cesium nickel trichloride (space group P63/mmc, #194) by MACE-MPA-0+D3(BJ) (machine-learned potential) -> energy of formation -1.41 eV per atom
In3As2Sb (space group Pm) by DFT (r2SCAN) -> energy of formation -0.32 eV per atom
GeSi9C4 (space group Cm, #8) by PET-MAD-S 1.6 (machine-learned potential) -> energy of formation 0.18 eV per atom
Ba2Cu2CS (space group P-6m2) by DFT (r2SCAN) -> energy of formation -0.27 eV per atom
GeSi3C3Sn (space group P3m1, #156) by MACE-MPA-0 (machine-learned potential) (remark: doubtful: it includes the strain energy of another functional's geometry) -> energy of formation 0.00 eV per atom
MgHgW2O8 (space group P2, #3) by DFT-PBE -> energy of formation -1.96 eV per atom
Ga5P4Sb (space group I-4m2, #119) by BLYP -> energy of formation -0.36 eV per atom
Hf2NbN3 (space group Immm) by vdW-DF-cx -> energy of formation -1.93 eV per atom
Na2Mg2CO (space group R3m) by SevenNet-0 (machine-learned potential) -> energy of formation -0.25 eV per atom
Al2InGaO6 (space group R3, #146) by DFT (r2SCAN) (remark: doubtful: it includes the strain energy of another functional's geometry) -> energy of formation -2.62 eV per atom
Ta4VN5 (space group P-6m2, #187) by DFT-PBEsol -> energy of formation -1.34 eV per atom
NiCuAl2 (space group P4/mmm, #123) by revPBE -> energy of formation -0.44 eV per atom
HfCrC2 (space group R-3m, #166) by DFT (LDA) (remark: doubtful) -> energy of formation -0.36 eV per atom
SnNb2Te6, two-dimensional structure by DFT-PBEsol -> energy of formation -0.29 eV per atom
In2Al2P3Bi (space group Pm, #6) by MACE-MPA-0 (machine-learned potential) -> energy of formation -0.17 eV per atom
TiNb2CN2 (space group P-3m1, #164) by DFT-PBE (remark: doubtful: it includes the strain energy of another functional's geometry) -> energy of formation -1.11 eV per atom